First-principles data

optB86b-vdW predicts that orthorhombic NaClO4 (Cmcm) has a net magnetization of 0.00 Bohr magnetons per atom. DFT-r2SCAN predicts that Ca2 O12 Ti5 (P-1, no. 2) has a ρ_calc of 3.54 g/cm^3 and an atomisation energy per atom of 6.60 eV atom⁻¹.